Simulation summary

O₃ adsorbed on unpassivated 4H-SiC(11-20), coverage 0.93 per nm², reacted: split into 3 × O (on Si), 2 O-O bonds opened
functional: ωB97M-V//r²SCAN+rVV10
remark: the same calculation in r2SCAN+rVV10 missed its lab check; other products may be lower
reactive adsorption energy from the gas (negative if exothermic): -10.19 eV

HBr on fluorinated bixbyite In₂O₃(111) (10.1 F/nm²), coverage 0.56 per nm², reacted: split into Br (on In) and H (on F), 1 Br-H bond opened
functional: r²SCAN+rVV10
remark: not checked against measurements; one of several forms of this termination; other products may be lower
reactive adsorption energy from the gas (negative if exothermic): -1.69 eV

bare m-HfO₂(001) with adsorbed Cl₂, coverage 0.95 per nm², reacted: split into Cl (on Hf) and Cl (on O), 1 Cl-Cl bond opened
functional: ωB97M-V//r²SCAN+rVV10
remark: not checked against measurements; the surface is metastable, as it has a lower form; other products may be lower
reactive adsorption energy from the gas (negative if exothermic): -2.31 eV

F₂ adsorbed on a bare GaN(10-10) slab, coverage 1.01 per nm², reacted: split into 2 × F (on Ga), 1 F-F bond opened
functional: RPBE-D3//r²SCAN+rVV10
remark: not checked against measurements
reactive adsorption energy from the gas (negative if exothermic): -5.09 eV

ZnEt2 adsorbed on bare IrO2(110), coverage 0.83 per nm², reacted: split into ZnC2H5 (on Ir and O) and C2H5 (on Ir), 1 Zn-C bond opened
functional: rev-vdW-DF2
remark: the same calculation in r2SCAN+rVV10 missed its lab check; the thin slab distorts; other products may be lower
reactive adsorption energy from the gas (negative if exothermic): -3.51 eV

GeH₄/fluorinated rutile-SnO₂(110) (F_t 4.7 nm⁻², F_br 4.7 nm⁻²), coverage 0.78 per nm², reacted: split into GeH2 (on F) and H2 (unbound), 2 Ge-H bonds opened and 1 H-H bond formed
functional: RPBE-D3//r²SCAN+rVV10
remark: not checked against measurements; electrons probably enter the slab's conduction band, so it's sensitive to the cell and method; depends on the slab's thickness; other products may be lower
reactive adsorption energy from the gas (negative if exothermic): -1.09 eV

BF₃ adsorbed on a bare AlN(10-10) slab, coverage 1.08 per nm², reacted: split into BF2 (on Al and N) and F (on Al), 1 B-F bond opened
functional: ωB97M-V//r²SCAN+rVV10
remark: not checked against measurements; other products may be lower
reactive adsorption energy from the gas (negative if exothermic): -3.58 eV

XeF2 adsorbed on fluorinated bixbyite Y2O3(111), with 3.1 bridging F per nm², coverage 0.52 per nm², reacted: split into Xe (on Y) and 2 × F (on Y), 2 Xe-F bonds opened
functional: r²SCAN+rVV10
remark: not checked against measurements; other products may be lower
reactive adsorption energy from the gas (negative if exothermic): -3.62 eV

adsorbed CF₂ on a bare α-Al₂O₃ (1-102) surface, coverage 0.82 per nm², reacted: split into CF (on Al and O) and F (on Al), 1 C-F bond opened
functional: rev-vdW-DF2//r²SCAN+rVV10
remark: not checked against measurements; other products may be lower
reactive adsorption energy from the gas (negative if exothermic): -3.58 eV

CCTBA/clean Pt(111), coverage 0.94 per nm², reacted: split into Co2C12H9O6 (on Pt) and H (on Pt), 2 Co-C and 1 C-H bonds opened
functional: rev-vdW-DF2
remark: the same calculation in r2SCAN+rVV10 missed its lab check; other products may be lower
reactive adsorption energy from the gas (negative if exothermic): -5.21 eV

SiH₃(NiPr₂) on (2×1) Si₀.₅Ge₀.₅(100) with the dimer dangling bonds saturated by chlorine, one Cl per dimer atom, coverage 0.82 per nm², reacted: split into SiC6H16NCl (with Cl from the surface, unbound) and H (on Ge), 1 Si-H bond opened
functional: r²SCAN+rVV10
remark: not checked against measurements; one random arrangement of the alloy; other products may be lower
reactive adsorption energy from the gas (negative if exothermic): -1.01 eV

SiH₂Cl₂ adsorption on the pristine 2×1 diamond(100) surface with symmetric dimers, coverage 0.99 per nm², reacted: split into SiHCl2 (on C) and H (on C), 1 Si-H bond opened
functional: HSE06-D3//r²SCAN+rVV10
remark: the same calculation in r2SCAN+rVV10 missed its lab check; other products may be lower
reactive adsorption energy from the gas (negative if exothermic): -4.29 eV

SiH₂Cl₂/fluorinated rutile-GeO₂(110) (F_t 5.6 nm⁻², F_br 5.6 nm⁻²), coverage 0.93 per nm², reacted: split into SiHFCl2 (with F from the surface, unbound) and H (on Ge), 1 Si-H bond opened
functional: rev-vdW-DF2//r²SCAN+rVV10
remark: not checked against measurements; depends on the slab's thickness; other products may be lower
reactive adsorption energy from the gas (negative if exothermic): -1.25 eV

trimethylindium (TMI) on pristine TiC(100), coverage 0.82 per nm², reacted: split into InC2H6 (on C) and CH3 (on C and Ti), 1 In-C bond opened
functional: rev-vdW-DF2
remark: the same calculation in r2SCAN+rVV10 missed its lab check; other products may be lower
reactive adsorption energy from the gas (negative if exothermic): -1.70 eV

O3 adsorbed on GaAs(100)-(2×2), ending in As dimers with one H each, coverage 0.78 per nm², reacted: split into O2 (on As and Ga) and O (on As and Ga), 1 O-O bond opened
functional: r²SCAN+rVV10
remark: not checked against measurements; other products may be lower
reactive adsorption energy from the gas (negative if exothermic): -4.66 eV

HBr on clean Ni(100), coverage 1.04 per nm², reacted: split into Br (on Ni) and H (on Ni), 1 Br-H bond opened
functional: r²SCAN+rVV10
remark: this method missed its lab check; other products may be lower
reactive adsorption energy from the gas (negative if exothermic): -2.93 eV